NiIrCl6 in C2 by PBE+D3(BJ) => net magnetization 0.13 μ_B/atom